(0001) surface of graphite, one impact of a neutral 5 eV Ar atom, at peak projectile force in an impact at 45° to the surface normal on a slab at 0 K, incoming line at perpendicular distances of 1.26 and 0.43 Å from two uppermost C atoms; r2SCAN molecular dynamics (remark: the total energy wasn't well conserved; one trajectory, not a mean); E_kin of the projectile: 2.82 eV
clean (100) surface of silicon with buckled dimers in a p(2×2) arrangement, one impact of a neutral 25 eV Ar atom, incident along the normal, aimed at a point 0.1 Å from the middle of the widest gap between the top atoms, on a line that passes 2.00 Å from Si 1.4 Å below the top and 0.10 Å from Si 2.7 Å below the top, slab at 0 K, depths below the host's highest atom, negative above it; r2SCAN molecular dynamics (remark: one trajectory, not a mean); projectile kinetic energy at 36 fs: 7.10 eV; projectile kinetic energy at 50.5 fs: 0.51 eV; projectile kinetic energy at 214.5 fs: 0.09 eV; projectile kinetic energy at 382.5 fs: 0.16 eV; projectile kinetic energy at 547.5 fs: 0.58 eV; projectile kinetic energy at 682.5 fs: 0.81 eV